PET-OMat-S+D3(BJ) (machine-learned potential) gives Au2 Ba2 S5 U1 in C2/m a modulus of rigidity (Hill average) of 20.27 GPa, a modulus of elasticity (Hill average) of 54.13 GPa, a ν_VRH of 0.335, a longitudinal sound speed in the polycrystalline material of 3.362 km s⁻¹, a polycrystalline transverse sound velocity of 1.674 km s⁻¹ and a Debye characteristic temperature from elastic data of 192.6 K.
PET-OMat-S (machine-learned potential) predicts that Ba3LaCu4 in P4/mmm has a modulus of rigidity (Hill average) of 11.23 GPa, a modulus of elasticity (Hill average) of 29.78 GPa, a stiffness matrix element C11 of 43.23 GPa, a stiffness matrix element C12 of 22.71 GPa, a stiffness matrix element C13 of 19.23 GPa and a stiffness matrix element C33 of 47.80 GPa.
PET-OMat-S (machine-learned potential) gives ordered BaCaZn0.5Cd0.5 in Amm2 a modulus of rigidity (Hill average) of 9.02 GPa, a modulus of elasticity (Hill average) of 22.47 GPa, a ν_VRH of 0.245, a longitudinal sound speed in the polycrystalline material of 2.720 km s⁻¹, a polycrystalline transverse sound velocity of 1.581 km s⁻¹ and a Debye characteristic temperature from elastic data of 151.7 K.
MACE-MPA-0 (machine-learned potential) gives ordered In0.5Ga0.5BN2 in P3m1 a modulus of rigidity (Hill average) of 68.67 GPa, a modulus of elasticity (Hill average) of 186.5 GPa, a stiffness matrix element C11 of 307.5 GPa, a stiffness matrix element C12 of 146.4 GPa, a stiffness matrix element C13 of 143.6 GPa and a stiffness matrix element C33 of 536.3 GPa.
r²SCAN gives ordered In0.8Ga0.2Sb0.8As0.2 in I-4m2 a modulus of rigidity (Hill average) of 24.90 GPa, a modulus of elasticity (Hill average) of 63.77 GPa, a stiffness matrix element C11 of 85.33 GPa, a stiffness matrix element C12 of 21.07 GPa, a stiffness matrix element C13 of 37.79 GPa and a stiffness matrix element C33 of 72.40 GPa.
r²SCAN gives Sn3STe2 in C2/m (on the lattice of Ge3STe2) a modulus of rigidity (Hill average) of 29.16 GPa, a modulus of elasticity (Hill average) of 77.04 GPa, a ν_VRH of 0.321, a longitudinal sound speed in the polycrystalline material of 4.019 km s⁻¹, a polycrystalline transverse sound velocity of 2.063 km s⁻¹ and a Debye characteristic temperature from elastic data of 232.2 K.
MACE-MPA-0 (machine-learned potential) predicts that Al1 Co5 Ni6 in Immm has a modulus of rigidity (Hill average) of 99.33 GPa, a modulus of elasticity (Hill average) of 255.4 GPa, a ν_VRH of 0.286, a longitudinal sound speed in the polycrystalline material of 6.280 km s⁻¹, a polycrystalline transverse sound velocity of 3.440 km s⁻¹ and a Debye characteristic temperature from elastic data of 511.8 K.
PET-MAD-S 1.6 (machine-learned potential) gives Nb3 W3 Zr2 in Immm a modulus of rigidity (Hill average) of 43.11 GPa, a modulus of elasticity (Hill average) of 117.7 GPa, a ν_VRH of 0.364, a longitudinal sound speed in the polycrystalline material of 4.190 km s⁻¹, a polycrystalline transverse sound velocity of 1.935 km s⁻¹ and a Debye characteristic temperature from elastic data of 246.5 K.